DFT results

Crystal; System; Functional; Remark; min. Al-O bond distance [Å]; Maximum Al–O bond length [Å]; Aluminum–fluorine bond length [Å]; d(Al–Cl_ads) [Å]
F-terminated amorphous Al2O3 (7.2 F nm⁻²); "surface Al atom (bonded to 3 O and F, and to Cl of the adsorbate; 3.0 Å below the adsorbate-free surface's top heavy atom) beside intact adsorbed TiCl4, coverage 0.90 per nm²"; r2SCAN+rVV10; "one small patch, and a learned potential made the glass; the surface is metastable, as it has a lower form; partly dissociated, with a bond stretched by over 18%; a bond of the surface opens"; 1.76; 1.84; 1.90; 2.30